We ran r²SCAN on MnFe2Si [Fm-3m] and found that its lowest optical phonon at the zone centre (negative if imaginary) is 259.6 cm⁻¹.
We ran r²SCAN on HfRh4Zn2Ga [P4/mmm] and found that its formation energy is -0.8 eV per atom.
We ran r²SCAN on ZrPt6Si4 [P-6m2] and found that its volume is 15 Å³ per atom.
When BaCa3Se4 [P4/mmm] is calculated with GGA-PBEsol, the calculated band gap is 1.8 eV.